Computed values

| crystal | space group | system | method | remark | result |
|---|---|---|---|---|---|
| an interstitial O2 molecule in amorphous Ga-Zn oxide (Ga:Zn = 1:5) | - | at a site beside a void where it rests at charge 0 as a triplet O2 molecule, with O bonded to no metal, and O bonded to Zn at 2.38 Å | HSE06 (relaxed in HSE06) | a learned potential made the glass; not checked against measurements, and a related check on crystals missed; one site in one model | (0/-) defect level below the bottom of the conduction band 1.24 eV |
| capture of a free electron by vapor-phase WCl₃(OH) with dissociation to WCl₃⁻ + OH | - | - | r²SCAN-D4//ωB97X-D3(BJ) | not checked against measurements | 0 K thermochemical limit for the reaction 2.50 eV |
| the gas-phase reaction BiMe2(CF3) → BiMe2 + CF3 | - | - | CCSD(T)//PBE0-D3(BJ) | not checked against measurements | bond dissociation energy at 298 K (as an enthalpy) 225.0 kJ mol⁻¹ |
| amorphous In-Ga-Zn-O (In:Ga:Zn = 5:1:6) | - | O atom (bonded to 1 In, 1 Ga and 2 Zn; 2.67 Å from the defect) at an O vacancy holding one H (charge +1; as H on metal; the missing O was bonded to 1 In, 1 Ga and 1 Zn; nearest metals Zn at 1.8 Å, Ga at 2.0 Å, In at 2.7 Å, Zn at 3.3 Å and Zn at 3.4 Å) | LAK on r²SCAN geometries | such values missed their lab check; a learned potential made the glass | nuclear quadrupole coupling constant C_Q of ¹⁷O 3.50 MHz |
| neutral Rb atom interacting with a neutral Hg atom in vacuum | - | lowest electronic state found, spin-unrestricted | scalar-relativistic r²SCAN | - | spin-squared expectation value ⟨S²⟩ at 0.8 Å 0.77; spin-squared expectation value ⟨S²⟩ at 0.9 Å 0.76; spin-squared expectation value ⟨S²⟩ at 1 Å 0.76; spin-squared expectation value ⟨S²⟩ at 1.1 Å 0.76; spin-squared expectation value ⟨S²⟩ at 1.2 Å 0.76; spin-squared expectation value ⟨S²⟩ at 1.3 Å 0.76 |
| neutral Sr atom interacting with a neutral Bi atom in vacuum | - | lowest electronic state found, relative to the separate atoms | scalar-relativistic r²SCAN | not checked against measurements | interaction energy at a separation of 0.35 Å 10674.1 eV; interaction energy at a separation of 0.4 Å 7368.2 eV; interaction energy at a separation of 0.45 Å 5172.9 eV; interaction energy at a separation of 0.5 Å 3704.9 eV; interaction energy at a separation of 0.6 Å 2046.8 eV; interaction energy at a separation of 0.7 Å 1211.9 eV |
| gaseous ZrMeCl | - | name: chloro(methyl)zirconium | PBE0-D3(BJ)//ωB97X-D3(BJ) | not checked against measurements; a ground state's spin is unsure; not a one-electron transition, so may not be a spectrum's first strong band | vertical ionization potential 6.92 eV |
| gaseous AlHBr | - | name: bromohydridoaluminium | CCSD(T)//ωB97X-D3(BJ) | - | IE_ad 7.30 eV |
| amorphous indium zinc oxide (1:5 In:Zn) with one O replaced by F | - | at an O site originally bonded to Zn at 1.98 Å, Zn at 2.01 Å, In at 2.16 Å, In at 2.23 Å | HSE | a learned potential made the glass; not checked against measurements; one site in one model; in a larger cell the conduction band may take its electrons | (+/-) defect level below the bottom of the conduction band -0.91 eV |
| bare bixbyite Y2O3(111) | - | reaction Y* + NbCl5(g) → [1 Nb in Y's place, with 2 Cl adsorbed]* + YCl3(g) at a top Y atom (originally bonded to 5 O), 1.94 nm² cell | RPBE//r²SCAN+rVV10 | not checked against measurements | conversion-step reaction energy (negative = exothermic) -4.20 eV |
| gallium zinc oxide (amorphous, 1 Ga per 2 Zn) | - | Zn atom (neighbours O at 1.89, 1.94, 1.95 and 1.96 Å; nearest metal Ga at 3.06 Å; 3.94 Å from the defect) at an O vacancy holding one H (charge 0; as H on metal; the missing O was bonded to 3 Ga; nearest metals Ga at 1.7 Å, Ga at 1.9 Å, Ga at 2.1 Å, Zn at 2.6 Å and Zn at 3.4 Å) | r²SCAN | not checked against measurements; a learned potential made the glass; it may ionize in a larger cell; the isotropic part lacks core polarization; this form is never the stable one in HSE06 | zinc-67 isotropic hyperfine constant 11.6 MHz; ⁶⁷Zn hyperfine principal value (smallest in magnitude) 10.9 MHz; principal value of A(⁶⁷Zn) with the second-largest magnitude 11.0 MHz; ⁶⁷Zn HFC tensor principal value of greatest magnitude 13.0 MHz |
| polar orthorhombic hafnium dioxide | Pca2₁ | Ba_Hf | r²SCAN with HSE06 band edges | a further charge may be stable | highest stable defect charge state 0.00 e; lowest stable defect charge state -2 e |
| amorphous Ga2O3 | - | O atom (bonded to 2 Ga; 3.56 Å from the defect) at interstitial H (charge +1; as a hydroxyl; nearest metals Ga at 2.4 Å, Ga at 2.5 Å, Ga at 2.7 Å, Ga at 3.1 Å and Ga at 3.3 Å) | r²SCAN | such values missed their lab check; a learned potential made the glass; includes a lasting rearrangement of the glass | nuclear quadrupole coupling constant C_Q of ¹⁷O -5.93 MHz; EFG asymmetry parameter η 0.67 |
| gas-phase reaction CH3CH(CH3)CHC(CH3)CH3 → CH3C(CH3)CHC(CH3)CH3 + H | - | - | r²SCAN-D4//PBE0-D3(BJ) | not checked against measurements | heat of reaction, ΔH, at 298 K 322.8 kJ mol⁻¹ |
| gas-phase reaction ZrFCl3 → ZrFCl2 + Cl | - | - | a collision-limit estimate on CCSD(T)//PBE0-D3(BJ) | not checked against measurements | maximum possible log10 k∞ at 200 °C, k∞ in s⁻¹ -35.2; maximum possible log10 k∞ at 300 °C, k∞ in s⁻¹ -26.1; maximum possible log10 k∞ at 400 °C, k∞ in s⁻¹ -19.7 |
| gas-phase ion-pair formation e⁻ + Ge(OMe)3 → Ge(OMe)2⁻ + OCH3⁺ (rearranged) + e⁻ | - | - | r²SCAN-D4//ωB97X-D3(BJ) | not checked against measurements | 0 K thermochemical limit for the reaction 8.60 eV |